First-principles data

Q: What does r2SCAN meta-GGA give for Ru2YB2 (Fddd)?
A: The mean interband contribution to Im ε between 800 and 2500 nm is 23.4, the spectrally averaged (700–1350 nm) volume-normalised absorption of a small nanosphere in water is 4.6 μm² per μm³ and the spectrally averaged (400–700 nm) volume-normalised absorption of a small nanosphere in water is 13.6 μm² per μm³.

Q: What does r2SCAN meta-GGA give for HfLiCsS3 (Cmcm)?
A: The computed bandgap is 1.94 eV.

Task: estimate the r2SCAN meta-GGA result for RaPdC2N4 (P4/m).
Answer: maximum zone-center phonon frequency without the nonanalytic correction 1977 cm^-1, strongest Raman mode frequency 444 cm^-1, Raman scattering efficiency of the strongest peak above 50 cm⁻¹ 2179.2 10⁻⁹ per cm and steradian, Raman efficiency summed over all non-longitudinal modes above 50 cm⁻¹ 3512.6 10⁻⁹ per cm and steradian and area of the strongest Raman peak normalized to the total area above 50 cm⁻¹ (LO phonons omitted) 62 %

Task: estimate the r2SCAN meta-GGA result for BeCs2F4 (Pnma).
Answer: crystallographic density D_x 4.36 g/cc, E_hull (compound itself excluded from the hull) -39 meV per atom and atomisation energy per atom 4.55 eV/atom

Q: What does HSE06 hybrid DFT give for BeLiSb (P6_3mc)?
A: The computed bandgap is 1.32 eV.

Task: estimate the r2SCAN+rVV10 result for NbSr2N3 (C2/c).
Answer: enthalpy of formation -1.34 eV/atom

Task: estimate the DFT (PBE) result for BaCaPb (P63/mmc).
Answer: net magnetization 0.00 μB/atom

Q: What does r2SCAN, with polar phonons by Feynman's polaron give for HgZn3Se4 (P-43m)?
A: The m_p* (large electron polaron) is 0.096 m0 and the m_pol* (large hole polaron) is 1.009 m0.

Task: estimate the DFT (PBE) result for Bi2PbO4 (Cmc2_1).
Answer: computed bandgap 2.00 eV

Q: What does r2SCAN, from the Fermi surface give for SnNiLa (Pnma)?
A: The mean plasma frequency is 2.64 eV.

Task: estimate the r2SCAN, from the optical spectrum result for Zr2RuPt (Fm-3m).
Answer: conduction-electron plasma energy 5.96 eV

Q: What does r2SCAN with independent particles and HSE06's gap, where absorption reaches 1 per μm give for Li4SiS4 (Pnma) (remark: 0.53 eV above the gap)?
A: The E(α = 1 μm⁻¹) is 4.92 eV.